Si(100)-(2×1):F with F–Si–Si–F dimers, Cl atom (bonded to Si of the surface) of reacted AlCl3 (split into AlCl2F (with F from the slab, on F) and Cl (on Si)), coverage 0.85 × 10¹⁴ cm⁻²; HSE06 ΔSCF on r2SCAN+rVV10 geometries (remark: not checked against measurements; other products may be lower); ΔBE(Cl 2p3/2) vs. Cl bonded to Al in AlCl3(g): -0.98 eV
(2×2)-O_hcp/Ru(0001) at θ_O = 0.25, Cl atom (bonded to Mo; one of 2 alike) of intact adsorbed MoCl5, coverage 0.99 × 10¹⁴ cm⁻²; PBEsol ΔSCF on r2SCAN+rVV10 geometries (remark: not checked against measurements; at best metastable, as a reacted form is lower); Cl 2p3/2 binding energy shift relative to Cl bonded to H in gas-phase HCl (work function of the adsorbate-free surface added): -4.82 eV
silanol-terminated SiO2 (α-cristobalite, (101) face) with 4.9 single ≡Si–OH sites per nm², Cl atom (in Cl3H2HfO3Sn; bonded to Hf; accepting an H bond from O; one of 3 alike) of the adsorbed product of the step Sn-O-H* + HfCl4 → Sn-O-HfCl3* + HCl (earlier: SnCl4 binds at O-H and loses Cl as HCl, then H2O replaces the grafted group's Cl with OH, releasing HCl (three times)), coverage 0.61 × 10¹⁴ cm⁻²; r2SCAN ΔSCF on r2SCAN+rVV10 geometries (remark: not checked against measurements; the product may have lower forms); ΔBE(Cl 2p3/2) vs. Cl bonded to Hf in HfCl4(g): -1.29 eV; initial-state contribution to the Cl 2p3/2 core-level shift relative to Cl bonded to Hf in gas-phase HfCl4: -0.62 eV; core-hole screening part of the Cl 2p3/2 CLS relative to Cl bonded to Hf in an isolated HfCl4 molecule: -0.67 eV
OH-terminated m-HfO2(-111) (terminal OH: 2.3 nm⁻², bridging OH: 2.3 nm⁻²), Cl atom (bonded to Hf of the surface; accepting an H bond from O) of reacted SiH3Cl (split into SiH3 (on Hf and O) and Cl (on Hf)), coverage 0.76 × 10¹⁴ cm⁻²; PBEsol ΔSCF on r2SCAN+rVV10 geometries (remark: not checked against measurements; other products may be lower); ΔBE(Cl 2p3/2) vs. Cl bonded to Si in SiH3Cl(g): -3.41 eV
Ir(111) (clean surface), Cl atom (bonded to Mo, and to Ir of the surface; Cl-Mo 2.41 Å, Cl-surface Ir 2.39 Å; one of 2 alike) of intact adsorbed MoCl5, coverage 0.98 × 10¹⁴ cm⁻²; PBEsol ΔSCF on r2SCAN+rVV10 geometries (remark: not checked against measurements; may be in another magnetic state); Cl 2p3/2 binding energy shift relative to Cl bonded to H in gas-phase HCl (work function of the adsorbate-free surface added): -3.31 eV
hydroxylated α-Al2O3(0001), with 15.3 bridging OH per nm², Cl atom (bonded to Al; accepting 2 H bonds from O) of intact adsorbed AlMe2Cl, coverage 0.73 per nm²; r2SCAN ΔSCF on r2SCAN+rVV10 geometries (remark: not checked against measurements); core-level Cl 2p3/2 binding-energy shift (relative to Cl bonded to Al in gaseous AlMe2Cl): -2.60 eV; initial-state part of the Cl 2p3/2 shift (relative to Cl bonded to Al in gaseous AlMe2Cl): -1.59 eV; final-state (screening) part of the Cl 2p3/2 shift (relative to Cl bonded to Al in gaseous AlMe2Cl): -1.01 eV
Cu(111) (clean surface), Cl atom (in ClZn; bonded to Zn) of reacted ZnCl2 (split into ClZn (on Cu) and Cl (on Cu)), coverage 1.14 × 10¹⁴ cm⁻²; r2SCAN ΔSCF on r2SCAN+rVV10 geometries (remark: not checked against measurements; other products may be lower; a charge-transfer final state, so the main line may lie higher); Cl 2p3/2 binding energy shift relative to Cl bonded to Zn in gas-phase ZnCl2 (work function of the adsorbate-free surface added): -3.54 eV; Cl 2p3/2 final-state shift (screening part only) vs. Zn-bonded Cl in ZnCl2(g), after adding the adsorbate-free surface work function: -2.19 eV
Mo(110), with half a layer of O in threefold hollows (2×1), Cl atom (in Cl2Ti; bonded to Ti) of reacted TiCl4 (split into Cl2Ti (on Mo and O) and 2 × Cl (on Mo)), coverage 0.89 per nm²; RPBE ΔSCF on r2SCAN+rVV10 geometries (remark: not checked against measurements; other products may be lower); Cl 2p3/2 binding energy shift relative to Cl bonded to Ti in gas-phase TiCl4 (work function of the adsorbate-free surface added): -2.61 eV
bare RuAl(110), Cl atom (in Cl3OW; bonded to W, and to Al and 2 Ru of the surface) of reacted WOCl4 (split into Cl3OW (on Al and Ru) and Cl (on Al and Ru)), coverage 1.00 per nm²; r2SCAN ΔSCF on r2SCAN+rVV10 geometries (remark: not checked against measurements; other products may be lower); Cl 2p3/2 binding energy shift relative to Cl bonded to W in gas-phase WOCl4 (work function of the adsorbate-free surface added): -2.32 eV; initial-state contribution to the Cl 2p3/2 core-level shift relative to Cl bonded to W in gas-phase WOCl4, with the work function of the adsorbate-free surface added: 0.39 eV; Cl 2p3/2 final-state shift (screening part only) vs. W-bonded Cl in WOCl4(g), after adding the adsorbate-free surface work function: -2.71 eV